DFT results

a free-standing (101) film of 8 cation layers cut from polar orthorhombic (Pca21) Hf0.5Zr0.5O2, polar axis c, Hf and Zr in alternate planes, at -3% biaxial strain, bare by r2SCAN+rVV10 (remark: not checked against measurements; it may have no barrier to the lower form; only metastable) -> mean M–(μ_2-O) bond distance on the face with positive bound charge 2.02 angstrom, mean net Bader charge of O coordinated to 2 metal atoms at the positive polar face -1.32 e, mean M–(μ_3-O) bond distance on the face with positive bound charge 2.15 angstrom, mean net Bader charge of O coordinated to 3 metal atoms at the positive polar face -1.31 e
substrate-free brookite-type TiO<sub>2</sub> film ((010) orientation, 6 cation layers), indexed in a 9.2 × 5.4 × 5.1 Å basis, double-sided H<sub>2</sub>O adsorption, 5 per side per 47 Å² cell by r2SCAN+rVV10 (remark: not checked against measurements) -> average bond length d<sub>avg</sub> of surface O coordinated to 2 metal atoms 1.85 angstrom, average q<sub>Bader</sub> of surface O bound to 2 cations -1.13 e, average bond length d<sub>avg</sub> of surface O coordinated to 3 metal atoms 1.97 angstrom, average q<sub>Bader</sub> of surface O bound to 3 cations -1.18 e, average bond length of surface OH bonded to 1 metal atom 1.96 angstrom, average Bader charge of surface OH bonded to 1 cation -0.62 e
free-standing α-Ga<sub>2</sub>O<sub>3</sub>(10-10) slab (corundum, R-3c) with 9 cation layers, indices based on a 5.0 × 5.0 × 13.4 Å unit cell, bare surfaces by r2SCAN+rVV10 (remark: not checked against measurements) -> average bond length d<sub>avg</sub> of surface O coordinated to 2 metal atoms 1.83 angstrom, average q<sub>Bader</sub> of surface O bound to 2 cations -1.23 e, average bond length d<sub>avg</sub> of surface O coordinated to 3 metal atoms 1.96 angstrom, average q<sub>Bader</sub> of surface O bound to 3 cations -1.23 e, average bond length d<sub>avg</sub> of surface O coordinated to 4 metal atoms 1.98 angstrom, average q<sub>Bader</sub> of surface O bound to 4 cations -1.33 e